{"compound": "rhombohedral CsKNaSb", "space_group": "R3m", "method": "r²SCANh", "computed min. direct gap [eV]": 1.61, "calculated density [g/cm3]": 3.38}
{"compound": "monoclinic K3TlAc4Se8", "space_group": "C2/m", "method": "DD-r²SCANH with spin-orbit coupling", "computed electronic band gap [eV]": 3.53}